Formula & Space group & System & Theory & Computed min. direct gap [eV] \\
\hline
ordered Si$_{0.5}$Ge$_{0.5}$O$_2$ & Cc, no. 9 & ε$_{biax}$ = +1.6% in the (001) plane, all other strains zero & r2SCAN-L & 4.835 \\